Computed values

* Sn(OH)Br (C2/m, no. 12): r2SCAN+rVV10 formation energy -1.08 eV/atom
* K₃Ga₃As₄ (Pnna, no. 52), spin polarisation off: DFT (r2SCAN) formation energy -0.55 eV/atom
* Li3NbO3 (Pmn21): DFT (r2SCAN) formation energy -2.28 eV/atom
* CaBiFeO₄ (Pna2₁, no. 33): r2SCAN+U formation energy -2.04 eV/atom